Formula & Case & Functional & Remark & Result \\
\hline
a-SiO2 with a surface OH coverage of 4.1 per nm² & reaction C6H15OSi* + H* → C6H16OSi at a full inhibitor layer of (tert-butyl)(dimethylamino)dimethylsilane (bound by SiMe2(tBu)(NMe2) + H* → SiC6H15* + C2H7N; 2.1 per nm²), supercell area of 1.45 nm² & r2SCAN+rVV10 & this method missed its lab check on layers' densities and losses; one patch of a glass that a learned potential made; the slab has a lower form & reaction energy including product desorption 2.50 eV \\
bare C54 TiSi2(001) surface & reaction HfCp2Cl2 → Hf(C5H5)Cl2* + C5H5* (with further changes of bonds; HfCp2Cl2 = dichlorobis(cyclopentadienyl)hafnium), supercell area of 1.57 nm² & r2SCAN+rVV10 & not checked against measurements; other bonds change too; the slab has a lower form & energy change of reaction from isolated reactants to adsorbed products -3.03 eV \\
elementary step C2H2_ad → 2 CH_ad on Rh(111) with a Zn precoverage of 15.9 × 10¹⁴ atoms/cm² & A = 1.01 nm² & r2SCAN+rVV10//rev-vdW-DF2 & not checked against measurements; the slab's lower magnetic state isn't used & reaction energy at infinite separation of the adsorbed species 2.05 eV \\
reaction CH3C(CH2)CH3* + O* → CH3C(CH2)CH2* + OH* on the W(110) surface & - & rev-vdW-DF2 & not checked against measurements & reaction energy at infinite separation of the adsorbed species 0.39 eV \\